First-principles data

| compound | space group | theory | result |
|---|---|---|---|
| BiInSe₂ | No. 160 | r2SCAN+rVV10 | Bi-projected ⟨ω_ph⟩ 71 cm^-1; In-projected ⟨ω_ph⟩ 59 cm^-1; Se-projected ⟨ω_ph⟩ 110 cm^-1 |
| NiFeS₄ | No. 14 | r2SCAN | Ni-projected ⟨ω_ph⟩ 185 cm^-1; Fe-projected ⟨ω_ph⟩ 264 cm^-1; S-projected ⟨ω_ph⟩ 315 cm^-1 |
| Sr₃Be₂O₅ | No. 14 | r2SCAN | Sr-projected ⟨ω_ph⟩ 143 cm^-1; Be-projected ⟨ω_ph⟩ 719 cm^-1; O-projected ⟨ω_ph⟩ 394 cm^-1 |
| RbAuTe | No. 51 | r2SCAN+rVV10 | Rb-projected ⟨ω_ph⟩ 67 cm^-1; Au-projected ⟨ω_ph⟩ 75 cm^-1; Te-projected ⟨ω_ph⟩ 100 cm^-1 |
| Sr₃PbNiO₆ | No. 167 | r2SCAN+U | Sr-projected ⟨ω_ph⟩ 143 cm^-1; Pb-projected ⟨ω_ph⟩ 136 cm^-1; Ni-projected ⟨ω_ph⟩ 236 cm^-1; O-projected ⟨ω_ph⟩ 357 cm^-1 |
| Na₂SnTeO₆ | No. 14 | r2SCAN | Na-projected ⟨ω_ph⟩ 211 cm^-1; Sn-projected ⟨ω_ph⟩ 214 cm^-1; Te-projected ⟨ω_ph⟩ 266 cm^-1; O-projected ⟨ω_ph⟩ 438 cm^-1 |
| Mn₅O₈ | No. 12 | r2SCAN+U | Mn-projected ⟨ω_ph⟩ 285 cm^-1; O-projected ⟨ω_ph⟩ 471 cm^-1 |
| TlTmTe₂ | No. 166 | r2SCAN+rVV10 | Tl-projected ⟨ω_ph⟩ 43 cm^-1; Tm-projected ⟨ω_ph⟩ 91 cm^-1; Te-projected ⟨ω_ph⟩ 97 cm^-1 |